Calculated properties

We ran HSE06 hybrid DFT on HgMg2TeSSe (Pm, no. 6) (remark: doubtful: it includes the strain energy of another functional's geometry) and found that its energy of mixing from HgMg2S2Se and HgMg2Te2Se in the P3m1 structure is 13.59 meV/atom.